scandium indium nitride (Sc3InN2) [#194], (10-12) surface by DFT-r2SCAN -> surface energy σ 1.50 J/m²
Cd4Te3Se [Pmm2] by r²SCANh -> computed Eg (direct) 1.48 eV, computed band gap with SOC 1.25 eV, ρ 5.67 g/cm3, E_hull (compound itself excluded from the hull) 10 meV atom⁻¹
NbNaO2F2 [#14] by DFT-HSE06 -> computed Eg (direct) 5.19 eV
Bi16HfZr7O40 [Cm] by r²SCANh -> enthalpy of formation -2.13 eV/atom